Calculated properties

According to rVV10, KHgSb (P63/mmc, #194) has a mean atomic volume of 34.7 Å^3/atom.
At the GGA-PBEsol level, ZrTi2Pt3Si3 (P3m1, #156) (+2% equibiaxial strain in (0001), other strain components zero) shows a low-frequency dielectric constant of 23.3.